| formula | system | method | remark | log10 of the net rate per site in s⁻¹ at 150 °C, ignoring competing reactions | log10 of the net rate per site in s⁻¹ at 250 °C, ignoring competing reactions | log10 of the net rate per site in s⁻¹ at 350 °C, ignoring competing reactions |
|---|---|---|---|---|---|---|
| amorphous SiO2 film surface with an areal OH density of 4.1/nm² | reaction [C8H17O3P]H* + Ru(EtCp)2 → [C8H17O3P]Ru(EtCp)* + EtCpH (Ru(EtCp)2 = bis(ethylcyclopentadienyl)ruthenium) at a full inhibitor layer of octylphosphonic acid (bound by OctPO3H2 + OH* → PC8H18O3* + H2O; 4.1 per nm²), in-plane cell area 1.45 nm², pressure of the gas 10 Pa | transition-state theory on r2SCAN+rVV10 | not checked against measurements; from a constrained structure, not a true saddle; one patch of a glass that a learned potential made; the final products' energy is unknown; the slab has a lower form; with estimated vibrations | -64.1 | -52.5 | -44.6 |
| clean (100) surface of TiN | reaction [C3H3N2]* + Ru(tmm)(CO)3 → [C3H3N2]Ru(tmm)(CO)2* + CO (Ru(tmm)(CO)3 = tricarbonyl(trimethylenemethane)ruthenium) at a full inhibitor layer of imidazole (bound by imidazole → C3H3N2* + ½ H2; 3.9 per nm²), less one molecule per cell,, in-plane cell area 1.78 nm², pressure of the gas 10 Pa | transition-state theory on rev-vdW-DF2//r2SCAN+rVV10 | not checked against measurements; an unconfirmed saddle; with estimated vibrations | -5.2 | -4.7 | -4.3 |